Crystal; Space group; Method; Θ_D (elastic) [K]
Cd2SSe; P4/mmm; GGA-PBEsol; 282.7